DFT results

r2SCAN+rVV10 predicts that the reaction 2 PC8H18O3* → P2C16H34O5* + H2O* at a full inhibitor layer of octylphosphonic acid (bound by OctPO3H2 → PC8H18O3* + ½ H2; 5.7 per nm²) on bare Ru(0001) (1.57 nm² cell) (remark: the reference surface relaxed to a lower form) has a dTS(P–O) of the bond cleaved in the reaction of 2.47 Å, a lower bound on the imaginary frequency of the transition state of 185 cm-1 and a ZPE contribution to the barrier height of -0.04 eV.